Simulation summary

formula  case  theory  remark  result
surface-fluorinated α-Al2O3(0001) bearing 15.3 bridge-bonded F per nm²  surface Al atom (bonded to 2 F and 3 O; 1.1 Å below the adsorbate-free surface's top heavy atom) beside reacted CH2 (turned into CH2F (with F from the slab, on Al)), coverage = 0.73/nm2  HSE06 ΔSCF on r2SCAN+rVV10 geometries  its lab check passed, but had no case like this; other products may be lower  Al 2p3/2 binding energy shift relative to the substrate peak 0.48 eV
clean AlN(10-10)  surface Al atom (bonded to 3 N, and to Cl of the adsorbate; 0.1 Å above the adsorbate-free surface's top heavy atom; one of 5 alike) beside reacted TaCl5 (split into Cl4Ta (on Al and N) and Cl (on Al)), coverage = 1.08/nm2  HSE06 ΔSCF on r2SCAN+rVV10 geometries  its lab check passed, but had no case like this; other products may be lower  Al 2p3/2 binding energy shift relative to the substrate peak 1.13 eV
pristine ruthenium (0001) substrate  Al atom (bonded to 3 Ru of the surface) of the adsorbed product of the step AlMe2* → AlMe* + Me* (earlier: AlMe3 monomer dissociates at its bond to Me), coverage = 0.99/nm2  RPBE ΔSCF on r2SCAN+rVV10 geometries  not checked against measurements; one Me had left the Al atom beforehand, which the equation doesn't show; the product may have lower forms  core-level Al 2p3/2 binding-energy shift (relative to Al bonded to 3 C in gaseous AlMe3, after adding the adsorbate-free surface's work function) -2.38 eV
SiO2(101) (α-cristobalite, single SiOH: 4.9 nm⁻²)  Al atom (in C4H10AlO3; bonded to O and C, and to 2 O of the surface) of the adsorbed product of the step O-AlEt2* + O3 → O-AlEt(OOOEt)* (earlier: AlEt3 monomer binds at O-H and loses Et as C2H6), coverage = 0.61/nm2  r2SCAN ΔSCF on r2SCAN+rVV10 geometries  not checked against measurements; the product may have lower forms  Al 2p3/2 BE shift vs. Al bonded to 3 C in AlEt3(g) 0.53 eV; initial-state part of the Al 2p3/2 shift (relative to Al bonded to 3 C in gaseous AlEt3) 0.97 eV; final-state (screening) part of the Al 2p3/2 shift (relative to Al bonded to 3 C in gaseous AlEt3) -0.44 eV